We ran PBE on LuYLa$_{2}$O$_{6}$ in No. 156 (+0.5% uniaxial deformation along [11$\bar{2}$0]) and found that its average strain perpendicular to the loading direction is -0.229 %. We ran PBEsol on Ir$_{3}$LaGe$_{2}$ in No. 191 (+3% uniaxial deformation along [1$\bar{1}$00]) and found that its average strain perpendicular to the loading direction is -0.657 %. We ran PBE on Li2CdSiS4 in I-4 (-1% uniaxial strain along [001]) and found that its average strain perpendicular to the loading direction is 0.416 %. When hexagonal LiO (-0.5% uniaxial deformation along [11$\bar{2}$0]) is calculated with PBEsol, the average strain perpendicular to the loading direction is 0.101 %. We ran PBEsol on Al$_{2}$O$_{3}$ in No. 160 (+2.4% uniaxial deformation along [0001]) and found that its average strain perpendicular to the loading direction is -0.356 %. When ZnCdMg$_{6}$O$_{8}$ in No. 123 (-1% uniaxial deformation along [001]) is calculated with PBEsol, the average strain perpendicular to the loading direction is 0.292 %. We ran PBEsol on ZnSiN2 in P3m1 (-1.6% uniaxial strain along [1-100]) and found that its average strain perpendicular to the loading direction is 0.414 %. We ran PBE+D3(BJ) on CdGeS2 in I4/mcm (+1.5% uniaxial strain along [001]) and found that its average strain perpendicular to the loading direction is -0.400 %. We ran PBE on NbTiN$_{2}$ in No. 123 (-1% uniaxial deformation along [110]) and found that its average strain perpendicular to the loading direction is 0.156 %. When Y2Zn17 in R-3m (+1.2% uniaxial strain along [0001]) is calculated with PBEsol, the average strain perpendicular to the loading direction is -0.232 %. When Pt$_{3}$SSe$_{5}$ in No. 156 (-1.5% uniaxial deformation along [11$\bar{2}$0]) is calculated with PBE+D3(BJ), the average strain perpendicular to the loading direction is 0.615 %. When NbTa$_{2}$N$_{3}$ in No. 143 (-0.8% uniaxial deformation along [11$\bar{2}$0]) is calculated with r2SCAN, the average strain perpendicular to the loading direction is 0.205 %. When SnSi$_{4}$Ge$_{5}$ in No. 119 (+2% uniaxial deformation along [001]) is calculated with PBEsol, the average strain perpendicular to the loading direction is -0.540 %. When Bi2O2Se in I4/mmm (-4.5% uniaxial strain along [001]) is calculated with PBEsol, the average strain perpendicular to the loading direction is 1.016 %. We ran PBE on In$_{3}$Ru in No. 136 (-3% uniaxial deformation along [110]) and found that its average strain perpendicular to the loading direction is 0.926 %. When A-type Lu2O3 in P-3m1 (-0.8% uniaxial strain along [0001]) is calculated with PBE, the average strain perpendicular to the loading direction is 0.198 %.